Calculated properties

At the HSE level, a (110) film of Sc3AuAl2 (about 10 Å thick, with Ga for the outermost Al) (remark: doubtful: this k-mesh is coarse for a metal) shows a work function of 3.9 eV.